Formula  Space group  Case  Theory  Density of electronic states g(E) within roughly 0.4 eV on either side of the Fermi level [states/eV per atom]
SnAu3La3Mg2  Amm2  substitutional Ag impurity at the Mg site (Ag_Mg), sublattice concentration 1/8  BEEF-vdW  0.688